Computed values

compound & system & theory & result \\
\hline
gaseous WO2I2 & name: diiododioxotungsten & ωB97X-D3(BJ) & W partial atomic charge (Hirshfeld) 0.63 e; Hirshfeld charge per O atom -0.29 e; Hirshfeld charge per I atom -0.02 e \\
gaseous WCp2H2 & name: bis(cyclopentadienyl)dihydridotungsten & ωB97X-D3(BJ) & W partial atomic charge (Hirshfeld) 0.17 e; Hirshfeld fragment charge of each Cp 0.01 e; stockholder (Hirshfeld) charge on each H atom attached solely to the central W -0.10 e \\
gaseous WCl4(NH2) & name: amidotetrachlorotungsten & ωB97X-D3(BJ) & W partial atomic charge (Hirshfeld) 0.55 e; least positive chlorine partial atomic charge (Hirshfeld) -0.18 e; most positive stockholder (Hirshfeld) charge of any Cl atom -0.10 e; q_Hirshfeld(NH2 ligand) 0.02 e; Hirshfeld spin population on the W atom 0.77; minimum Hirshfeld atomic spin population ρs(Cl) 0.01 \\
gaseous WF2Cl3 & name: trichlorodifluorotungsten & ωB97X-D3(BJ) & W partial atomic charge (Hirshfeld) 0.70 e; Hirshfeld charge per F atom -0.14 e; least positive chlorine partial atomic charge (Hirshfeld) -0.17 e; most positive stockholder (Hirshfeld) charge of any Cl atom -0.06 e; Hirshfeld spin population on the W atom 0.73; Hirshfeld spin population ρ_spin of each F 0.00 \\